Calculated properties

DFT (r2SCAN) predicts that a (0001)-oriented surface of rhombohedral MgCoO3 [R-3, no. 148] (9.0 Å film) has a total magnetic moment per atom of 0.20 Bohr magnetons per atom.
hybrid DFT (HSE06) gives a (110)-cut slab of Fe2Ge (about 11 Å thick, with Ru for the outermost Fe) a total magnetic moment per atom of 1.30 Bohr magnetons per atom.
DFT (r2SCAN) predicts that NpPd2Ge2 [I4/mmm] has a total magnetic moment per atom of 0.81 Bohr magnetons per atom.
BLYP predicts that a (1 0 1)-oriented surface of tetragonal RhCo [I41/amd, no. 141] (13.0 Å film) has a total magnetic moment per atom of 0.99 Bohr magnetons per atom.
SCAN+rVV10 gives a (1 0 0)-oriented surface of tetragonal Cs4RhO4 [I4/m, no. 87] (17.2 Å film) (remark: not the ground state) a total magnetic moment per atom of 0.33 Bohr magnetons per atom.
DFT-PBEsol predicts that a (0 1 0)-oriented surface of orthorhombic MnNiGe [Pnma, no. 62] (3.6 Å film) has a total magnetic moment per atom of 1.28 Bohr magnetons per atom.
HISS predicts that a (101) film of Pt4Ag (about 10 Å thick ({531} on the underlying cubic axes), with Ni for the outermost Pt) has a total magnetic moment per atom of 0.35 Bohr magnetons per atom.
MS-B86bl predicts that orthorhombic Nb5Fe [Cmmm, no. 65] has a total magnetic moment per atom of 0.08 Bohr magnetons per atom.
DFT-PBEsol gives the (100) surface of Fe2Ni5 [C2/m] (15.0 Å film) a total magnetic moment per atom of 1.20 Bohr magnetons per atom.
HSEsol gives a (1 1 0)-oriented surface of tetragonal MnCoGa [I4mm, no. 107] (8.3 Å film) (remark: doubtful: the run may have ended in a false, metastable or unconverged electronic or spin state) a total magnetic moment per atom of 1.67 Bohr magnetons per atom.
r²SCAN+SOC gives tetragonal CrTaC2 [P4/mmm, no. 123] a total magnetic moment per atom of 0.61 Bohr magnetons per atom.
DFT-PBEsol predicts that the (100) surface of Fe2Co5Ge [Pbam] (12.2 Å film) has a total magnetic moment per atom of 1.43 Bohr magnetons per atom.